DFT results

amorphous InGaZnO4 generated with a cooling rate of 3 K/ps, In atom (neighbours O at 2.19, 2.20, 2.22, 2.24 and 2.32 Å; nearest metal Zn at 3.05 Å; 1.97 Å from the defect) with the most spin in its sphere at an O vacancy (charge +1; the missing O was bonded to 2 In and 1 Ga; nearest metals In at 2.0 Å, Ga at 2.0 Å, In at 2.1 Å, Ga at 3.3 Å and Zn at 3.5 Å); LAK on r2SCAN geometries (remark: not checked against measurements; a learned potential made the glass; it may ionize in a larger cell; the isotropic part lacks core polarization; this form is never the stable one in HSE06); isotropic ¹¹⁵In hyperfine coupling 3467 MHz; principal ¹¹⁵In hyperfine value (smallest in size) 3394 MHz; principal ¹¹⁵In hyperfine value (middle in size) 3398 MHz; principal ¹¹⁵In hyperfine value (largest in size) 3610 MHz